Simulation summary

DFT-r2SCAN gives Yb2SiS4 (P21/m) a r2SCAN gap without the coupling of 0.14 eV. DFT-r2SCAN predicts that Co$_{2}$CaSiC (Cmcm, #63) has an interband ε2 (0.5 eV) of 35, an interband ε2 (0.75 eV) of 26, an interband ε2 (1 eV) of 21, an interband ε2 (1.25 eV) of 19, an interband ε2 (1.5 eV) of 17 and an interband ε2 (2 eV) of 20. DFT-r2SCAN gives Pt$_{4}$PdW (Pmmm, #47) a nearest neighbours (Pt–Pt) of 2.68 Å, a nearest neighbours (W–Pt) of 2.72 Å and a nearest neighbours (Pd–Pd) of 2.76 Å. DFT-r2SCAN gives SnTi$_{2}$S (R3m, #160) a states at the Fermi level of 0.58 per eV per atom.